First-principles data

[HSE06 on r2SCAN geometries] a-In-Ga-O (cation ratio In:Ga = 2:1), Ga atom (bonded to 4 O; 3.08 Å from the defect) at interstitial H (charge +1; as a hydroxyl; nearest metals In at 2.4 Å, In at 2.4 Å, In at 3.0 Å, Ga at 3.1 Å and Ga at 3.1 Å) (remark: such values missed their lab check; a learned potential made the glass): ⁷¹Ga quadrupole coupling constant (C_Q) = 7.5 MHz
[DFT-PBEsol] (La, W) co-doped anatase TiO2 (2 La_Ti + 1 W_Ti in 16 f.u.), most stable of the configurations tested, unstressed (remark: the same calculation in r2SCAN+rVV10 missed its lab check; the rutile cell is partly reconstructed; the rutile cell can't hold a distortion that may lower it; these methods wrongly put other TiO2 phases below rutile): ΔE_tot w.r.t. the rutile-type phase = -52.2 meV per formula unit